compound, symmetry, method, intraband plasma frequency [eV], √⟨v_F²⟩ [×10⁵ m/s], ρ0λ product [×10⁻¹⁶ Ω m²], min. plasma freq. [eV], "ωp,max [eV]", ρλ along the most favorable axis [×10⁻¹⁶ Ω m²]
Hf5Co2Pt, I4/mcm, r²SCAN, 2.11, 1.69, 20.0, 1.87, 2.23, 18.3